{"compound": "Ta3B2", "space_group": "P4/mbm", "system": "Te_B center, 1/12 substitution", "method": "optB88-vdW", "remark": "doubtful: it includes the strain energy of another functional's geometry", "substitution energy [eV]": 5.71}
{"compound": "CaNi2Cu4", "space_group": "I4/mmm", "system": "Au_Ni center, 1/8 substitution", "method": "HSE", "substitution energy [eV]": -0.80}
{"compound": "PtAgCuAl9", "space_group": "P4mm", "system": "Zn substituting for Al (site 9 of 9), 1 in 36", "method": "GGA-PBEsol", "substitution energy [eV]": 0.06}
{"compound": "HfTiTa2Ge2", "space_group": "I4mm", "system": "Pb_Ta center, 1/10 substitution", "method": "r²SCAN", "substitution energy [eV]": 2.98}
{"compound": "ZrNiCuAl", "space_group": "P-3m1", "system": "Cd_Al center (next to 6 Ni), 1/8 substitution", "method": "PET-OMAD-S (machine-learned potential)", "substitution energy [eV]": 1.41}
{"compound": "GeSiC", "space_group": "Cm", "system": "B_C center (site 1 of 2), 1/12 substitution", "method": "SevenNet-0 (machine-learned potential)", "remark": "doubtful: it relaxed to a cell whose proportions differ from the given one's by over 8%", "substitution energy [eV]": -1.00}
{"compound": "MoCu2Al6", "space_group": "P-3m1", "system": "W substituting for Mo, 1 in 4", "method": "HSE", "remark": "doubtful: it includes the strain energy of another functional's geometry", "substitution energy [eV]": 0.76}
{"compound": "LaCrP2O8", "space_group": "P-3", "system": "Ge substituting for P, 1 in 6", "method": "HSE", "substitution energy [eV]": 5.42}
{"compound": "Sr4Hf3TiO12", "space_group": "P-1", "system": "N_O center (site 5 of 6), 1/24 substitution", "method": "SevenNet-l3i5+D3(BJ) (machine-learned potential)", "substitution energy [eV]": 5.36}
{"compound": "ZnTe", "space_group": "P6422", "system": "Pd_Zn center, 1/12 substitution", "method": "HSE", "remark": "doubtful: it includes the strain energy of another functional's geometry", "substitution energy [eV]": 0.99}
{"compound": "KNaMg2Bi2", "space_group": "P4mm", "system": "As_Bi center (site 1 of 2), 1/8 substitution", "method": "HSE", "remark": "doubtful: it includes the strain energy of another functional's geometry", "substitution energy [eV]": -0.48}
{"compound": "RaAs3", "space_group": "C2/m", "system": "La_Ra center, 1/8 substitution", "method": "PET-MAD-S 1.6 (machine-learned potential)", "substitution energy [eV]": -0.58}
{"compound": "Pb3CdS2Te2", "space_group": "Pm", "system": "Na_Cd center, 1/4 substitution", "method": "PET-OMAD-S (machine-learned potential)", "substitution energy [eV]": -1.11}
{"compound": "TiSn3S4Te4", "space_group": "Cm", "system": "I substituting for Te (site 1 of 3), 1 in 8", "method": "r²SCAN", "substitution energy [eV]": -0.72}
{"compound": "NiAs-type TiSe", "system": "Pb_Ti center, 1/18 substitution", "method": "GGA-PBEsol", "substitution energy [eV]": 4.13}
{"compound": "CaCu3O4", "space_group": "Cmmm", "system": "Sb_Ca center, 1/4 substitution", "method": "PET-OMat-S (machine-learned potential)", "substitution energy [eV]": 4.34}
{"compound": "Ag2CuSiS4", "space_group": "I-4", "system": "Al_Si center, 1/4 substitution", "method": "r2SCAN+SOC", "remark": "doubtful: it includes the strain energy of another functional's geometry", "substitution energy [eV]": -0.32}
{"compound": "chalcopyrite AgInS2", "space_group": "I-42d", "system": "Re substituting for In, 1 in 8", "method": "r²SCAN", "remark": "doubtful: it includes the strain energy of another functional's geometry", "substitution energy [eV]": 2.97}
{"compound": "Sc5ZrRu6", "space_group": "C2/m", "system": "Y_Sc center (site 3 of 3), 1/10 substitution", "method": "HSE", "substitution energy [eV]": 0.75}
{"compound": "Hf2NiCu3Al2", "space_group": "P3m1", "system": "Sc_Hf center (14-fold site), 1/8 substitution", "method": "GGA-PBEsol", "substitution energy [eV]": -0.08}
{"compound": "HfZrCTe", "space_group": "P-3m1", "system": "Ti_Hf center, 1/8 substitution", "method": "BEEF-vdW", "remark": "doubtful: it includes the strain energy of another functional's geometry", "substitution energy [eV]": 0.35}
{"compound": "GdPdCd", "space_group": "P31m", "system": "Pt substituting for Pd (next to 6 Cd and 3 Gd), 1 in 9", "method": "r²SCAN", "remark": "doubtful: it includes the strain energy of another functional's geometry", "substitution energy [eV]": -0.48}
{"compound": "Ti5Ru6Zn", "space_group": "C2/m", "system": "Nb_Ti center (site 2 of 3), 1/10 substitution", "method": "GGA-PBEsol", "substitution energy [eV]": 0.54}
{"compound": "Nb2Pd", "space_group": "P4/nmm", "system": "Cu_Pd center, 1/8 substitution", "method": "PET-OMAD-S (machine-learned potential)", "substitution energy [eV]": 0.67}
{"compound": "TiVS3", "space_group": "P21/m", "system": "Sb_S center (4-fold site), 1/18 substitution", "method": "GGA-PBEsol", "remark": "doubtful: it relaxed to a cell whose proportions differ from the given one's by over 8%", "substitution energy [eV]": 2.38}
{"compound": "CuCNS", "space_group": "P63mc, hexagonal", "system": "B dopant on a Cu site, 1 out of 8", "method": "r2SCAN+rVV10", "substitution energy [eV]": 3.79}
{"compound": "Ti3SiC", "space_group": "Cmcm", "system": "Mn_Ti center (14-fold site), 1/18 substitution", "method": "HSE", "remark": "doubtful", "substitution energy [eV]": 1.61}
{"compound": "NaCuCdS2", "space_group": "P3m1", "system": "Ag_Cd center, 1/9 substitution", "method": "HSE", "remark": "doubtful", "substitution energy [eV]": 1.47}
{"compound": "GaAl7P3As5", "space_group": "Pm", "system": "Zn substituting for Al (site 6 of 7), 1 in 14", "method": "LDA", "remark": "doubtful: it includes the strain energy of another functional's geometry", "substitution energy [eV]": 1.32}
{"compound": "MgBi4O8", "space_group": "P-1", "system": "N_O center (next to 3 Bi), 1/16 substitution", "method": "r2SCAN+D4", "substitution energy [eV]": 4.33}
{"compound": "BaI2O6", "space_group": "C2/c", "system": "La_Ba center, 1/4 substitution", "method": "HSE", "remark": "doubtful: it includes the strain energy of another functional's geometry", "substitution energy [eV]": 0.36}
{"compound": "Sr4Zn2AlSi5", "space_group": "P-6m2", "system": "Ga_Zn center, 1/6 substitution", "method": "HSE", "remark": "doubtful: the cells may differ in a second way, such as a distortion that only some of them made, so their differences needn't come from the stated change", "substitution energy [eV]": -0.50}